Simulation summary

r2SCAN meta-GGA predicts that extra O atom at an interstitial site near the amorphous HfO₂/amorphous InGa₃Zn₂O₈ interface (depth 0.2 Å in a-InGa₃Zn₂O₈ from interface 1, q = 0: 1 Hf, 1 O and 1 Zn neighbours, q = -2: 1 Hf, 1 In and 1 Zn neighbours) (remark: one site in one model; shallow levels aren't counted; includes a wider rearrangement of the stack; the defect moves or rebonds away from this site; its depth differs with its charge) has a most stable defect charge state with the Fermi energy at the amorphous InGa₃Zn₂O₈ valence-band edge of 0.00 e and a stable charge q with the Fermi energy at the amorphous InGa₃Zn₂O₈ conduction-band edge of -2 e.

HISS predicts that an O vacancy with added N near the interface of amorphous Al2O3 on amorphous InGa3Zn2O8 (1.2 Å into the amorphous Al2O3 from interface 1) (remark: one site in one model; shallow levels aren't counted; the passivant doesn't stay bonded at the defect; includes a wider rearrangement of the stack; a more oxidized form may be more stable; a charge that is stable in HSE06 wasn't tried in r2SCAN) has a most stable defect charge state with the Fermi energy at the amorphous InGa₃Zn₂O₈ valence-band edge of 5 e.